PbTaO3Se (space group No. 38), in the PbRuO3Se lattice
functional: PBE
DOS within ~0.2 eV of EF: 0.626 states/eV per atom